Calculated properties

At the MS2 level, cubic C3 O1 Zr4 in Pm-3m shows a V/N of 12.7 Å³ per atom.

At the hybrid DFT (HSE06) level, hexagonal Ge1 La2 Sn1 Zn2 in P-6m2 shows a V/N of 24.9 Å³ per atom.

At the PET-OMat-S (machine-learned potential) level, tetragonal Nb2 Ru3 Y1 in P4/mmm shows a V/N of 17.5 Å³ per atom.

At the DFT (PBEsol) level, tetragonal Ca1 Ge1 Zn3 in I4mm shows a V/N of 18.1 Å³ per atom.